First-principles data

compound, system, method, remark, result
"TiN(111) with a full layer of O in place of the next N layer, with adsorbed BCl₃", "adsorbed as the whole molecule, 1.08 per square nanometre", r2SCAN+rVV10, an idealized termination, closest-contact distance between adsorbate Cl and surface Ti atoms not bonded to each other 3.90 Å; largest-magnitude change in B-Cl bond length on adsorption (signed) 0.002 Å
"SiMe3Cl adsorbed on fluorinated anatase TiO2(101), with 5.2 terminal F and 5.2 bridging F per nm²", "adsorbed as the whole molecule, 0.86 per square nanometre", r2SCAN+rVV10, -, closest-contact distance between adsorbate Cl and surface Ti atoms not bonded to each other 4.06 Å; largest-magnitude change in Si-Cl bond length on adsorption (signed) 0.012 Å